Computed values

compound; symmetry; functional; sizes of spin moments (with spin-orbit coupling, U) [μB]; net spin moment (with spin-orbit coupling) [μB per formula unit]
SrUCl₆; R3̄; r2SCAN+U; 1.78; 1.90